{"compound": "Br in place of one Si atom 5.1 Å below the Si-terminated C49-TiSi2(021) surface", "system": "axes a < c < b", "method": "rev-vdW-DF2", "remark": "the real surface would probably be partly covered by its own adatoms", "height h of Br above the top atoms of the bare surface [angstrom]": -5.01, "shift of Br from its lattice site [angstrom]": 0.08, "nearest-neighbor Br–Ti distance [angstrom]": 2.65, "nearest-neighbor Br–Si distance [angstrom]": 2.72, "AIM atomic charge q_Br [e]": -0.66, "largest host-lattice atomic displacement u_max [angstrom]": 0.28}